| compound | symmetry | system | theory | remark | result |
|---|---|---|---|---|---|
| LaPt2B2C | I4/mmm | - | r²SCAN | - | density of states within about 0.2 eV of the Fermi level 0.338 states/eV per atom |
| rhombohedral Au₅In | R32 | - | SevenNet-l3i5 (machine-learned potential) | - | shear modulus (Hill average) 9.22 GPa; Young's modulus (Hill average) 26.94 GPa; elastic constant C11 159.7 GPa; elastic constant C12 132.6 GPa; elastic constant C13 107.5 GPa; elastic constant C33 109.7 GPa |
| tetragonal Ca₂AuCu₄As₃ | P4̄m2 | - | r²SCAN | - | volume 17.7 Å³ per atom |
| D019 Fe₃Ga | - | (101̄0) facet, 4.4 Å thick | PBEsol+SOC | - | density of states within about 0.2 eV of the Fermi level 0.899 states/eV per atom; largest spin moment on one atom 2.351 μB; largest orbital moment on one atom, in size 0.063 μB |
| squaric acid (C₂HO₂) | - | - | HSE06+D3(BJ) | - | calculated widest gap near the Fermi level 4.125 eV; calculated gap between filled and empty levels 4.125 eV |
| monoclinic BaSb₃ | C2/m | Bi_Sb center (3-fold site), 1/24 substitution | HSE06 | - | density of states within about 0.4 eV of the Fermi level 0.112 states/eV per atom |
| tetragonal NbNiGe | I4/mmm | (001) facet, 6.4 Å thick | r²SCAN | - | density of states within about 0.2 eV of the Fermi level 0.532 states/eV per atom |
| Y3Sc2InN6 | C2/m | (100) surface, 15.0 Å film | r²SCAN | - | ionization energy 3.21 eV |
| orthorhombic Ta₅W₆Mo | Immm | - | SevenNet-0 (machine-learned potential) | - | bulk modulus 262 GPa |
| monoclinic Ca₂CuF₈ | C2/m | (100) facet, 4.4 Å thick | HSE06 | - | ionization energy 8.26 eV |
| HNiOCl | P63mc | (11-20) surface, 5.0 Å film | HISS | - | magnetic moment 0.50 μB per atom |
| monoclinic MgAg₈In₂ | C2/m | (001) facet, 12.6 Å thick | r²SCAN | - | calculated band gap 0.00 eV |
| Sc2V2O7 | C2/m | (010) surface, 4.4 Å film | r2SCAN+SOC | - | ionization energy 2.81 eV |
| LaCo2Ga5 | Immm | (100) surface, 6.0 Å film | r²SCAN | - | density of states within about 0.2 eV of the Fermi level 0.806 states/eV per atom |
| minium (Pb₃O₄) | - | Tl_Pb center (3-fold site), 1/12 substitution | LDA | doubtful: it includes the strain energy of another functional's geometry | substitution energy 1.85 eV |
| orthorhombic SrCuO₂ | - | Hf_Cu center, 1/8 substitution | r²SCAN | - | density of states within about 0.4 eV of the Fermi level 0.288 states/eV per atom |
| rhombohedral Zr₂Nb₂C₃ | R3̄m | Nb_Zr[0] center, supercell of 28 atoms | LDA | - | density of states within about 0.4 eV of the Fermi level 0.532 states/eV per atom |
| KTlS | P21/m | (100) surface, 5.6 Å film | vdW-DF3-opt1 | doubtful: it includes the strain energy of another functional's geometry | surface energy 0.26 J/m² |
| monoclinic PbMn₂Br₆ | C2/m | - | r2SCAN+rVV10 | - | electron effective mass 1.71 electron masses |
| trigonal SnSiGe₂ | P3̄m1 | (101̄0) facet, H-capped slab of thickness 10.7 Å | PBEsol | - | ionization energy 4.34 eV |
| tetragonal Be₁₂Ti | I4/mmm | Hf_Ti center, 1/4 substitution | PBEsol | - | density of states within about 0.4 eV of the Fermi level 0.197 states/eV per atom |
| monoclinic KNa₂Au₃C₆ | C2/m | - | SOGGA | - | bulk modulus 46 GPa |
| tetragonal Mg₃Cd₃Zn₂Se₈ | P4̄ | In_Cd center (site 2 of 2), 1/6 substitution | r2SCAN+rVV10 | - | substitution energy 1.12 eV |
| RuPt4Pd3 | I4/mmm | - | PBEsol | - | density of states within about 0.2 eV of the Fermi level 1.530 states/eV per atom; shear modulus (Hill average) 93.95 GPa; Young's modulus (Hill average) 251.8 GPa; elastic constant C11 351.8 GPa; elastic constant C12 225.4 GPa; elastic constant C13 216.8 GPa |
| SnPt2S2Se4 | C2/m | N substituting for Se (next to 3 Pt), 1 in 12 | HSE06 | - | calculated widest gap near the Fermi level 0.775 eV; calculated gap between filled and empty levels 0.000 eV |
| orthorhombic SrMgSn | Pnma | (100) facet, 12.1 Å thick | LDA | doubtful: it includes the strain energy of another functional's geometry | surface energy 1.04 J/m² |
| Ir3Rh3Pt | R-3 | (0001) surface, 8.8 Å film | HSE06 | - | work function 5.34 eV |
| Zr6C5O | C2/m | (010) surface, 4.9 Å film | LDA | - | density of states within about 0.2 eV of the Fermi level 0.698 states/eV per atom |
| monoclinic NaLiPb₂S₃ | Cm | - | r²SCAN | - | formation energy -0.96 eV per atom |
| rhombohedral TaW₂B₆ | R3̄m | - | MS-PBEl | - | formation energy -0.23 eV per atom |
| trigonal Hf₄ZrS₅Se₅ | P3m1 | P_Se center (site 4 of 5), 1/15 substitution | HSE06+D3(BJ) | - | calculated widest gap near the Fermi level 0.850 eV; calculated gap between filled and empty levels 0.000 eV |
| orthorhombic CdZn₃STe₃ | Pmm2 | Sb_Te center (next to 2 Cd and 2 Zn), 1/12 substitution | LC-ωPBE | - | calculated gap between filled and empty levels 4.711 eV; largest spin moment on one atom 0.310 μB |